First-principles data

CsCl-type MgPd (Pm-3m, cubic) (+3% [001] uniaxial strain) was studied in r2SCAN, where its ρ equals 6.962 g cm⁻³, its average nearest-neighbour interatomic distance equals 2.727 Å, its shortest bond length from Pd to its first coordination sphere equals 2.727 Å, its longest Pd–neighbour distance in the first coordination sphere equals 2.727 Å and its mean ε_trans equals -1.800 %. Within PBE, Zr3GeO8 (P2/m, monoclinic) is found to have a S-wave velocity of the polycrystalline material of 4.199 km s⁻¹ and a θD from the mean sound velocity of 605.0 K.